DFT results

Task: estimate the r2SCAN result for the Ba-Ag-Al compound Ba2Ag3Al5 (space group Ibam, No. 72).
Answer: mean Bader basin volume (Ba) 26.6 Å³, mean Bader basin volume (Ag) 29.0 Å³ and mean Bader basin volume (Al) 19.3 Å³

Q: What does r2SCAN give for BiNbSe2 (space group R-3m)?
A: The interband ε2 (3 eV) is 6.7 and the interband ε2 (5 eV) is 6.7.

Task: estimate the r2SCAN+rVV10 shifted to the HSE06 gap result for C12H9Cl2N5OZn2 (space group C2/c).
Answer: refractive index at long wavelengths 1.80, electronic permittivity 3.23, refractive index at 589 nm 1.84, birefringence at long wavelengths 0.253, birefringence at 589 nm 0.287 and Abbe number 23

Task: estimate the r2SCAN result for LaP5O14 (space group P2_1/c, No. 14).
Answer: electrons per atom (filled shells, La 5d) 1.0, band centre from the valence band top (filled shells, La 5d) -3.52 eV, electrons per atom (filled shells, La 4f) 0.2, band centre from the valence band top (filled shells, La 4f) -2.27 eV, electrons per atom (filled shells, P 3p) 1.1 and band centre from the valence band top (filled shells, P 3p) -5.87 eV

Q: What does r2SCAN give for the strontium iridium copper germanide Sr2Ir3CuGe4 (space group P-4m2, No. 115)?
A: The electrons per atom (filled shells, Ir 5d) is 8.2, the band centre from the Fermi level (filled shells, Ir 5d) is -2.86 eV, the electrons per atom (filled shells, Cu 3d) is 9.7, the band centre from the Fermi level (filled shells, Cu 3d) is -3.40 eV, the electrons per atom (filled shells, Ge 4s) is 1.5 and the band centre from the Fermi level (filled shells, Ge 4s) is -9.20 eV.

Task: estimate the r2SCAN result for the V-Mo-Mn compound V4MoMn5 (space group P4/mmm, No. 123).
Answer: colour CIELAB (L*) 75, colour CIELAB (a*) 2, colour CIELAB (b*) -1 and colour CIELAB (C*) 2

Task: estimate the r2SCAN result for the barium zinc silicide BaZnSi (space group P-6m2, No. 187).
Answer: electrons per atom (filled shells, Ba 5p) 6.0, band centre from the Fermi level (filled shells, Ba 5p) -13.88 eV, electrons per atom (filled shells, Zn 3d) 10, band centre from the Fermi level (filled shells, Zn 3d) -7.49 eV, electrons per atom (filled shells, Si 3p) 4.2 and band centre from the Fermi level (filled shells, Si 3p) -1.92 eV

Q: What does r2SCAN+rVV10 give for K3P (space group P63/mmc)?
A: The shear modulus is 8.3 GPa, the Young's modulus is 21.3 GPa, the Poisson ratio is 0.29, the density is 1.80 g/cm³, the hydrostatic bulk modulus is 16.7 GPa and the universal anisotropy index is 0.78.